Simulation summary

Formula, Symmetry, Method, Absorption cross section per unit volume of a small sphere in water from 400 to 700 nm [μm²/μm³], Absorption cross section per unit volume of a small sphere in water from 700 to 1350 nm [μm²/μm³]
Al2In2Sr, "I4/mmm, #139", r2SCAN meta-GGA, 10, 4.5
Cu2Ge3Hf3, "Cmcm, #63", r2SCAN meta-GGA, 13, 5.0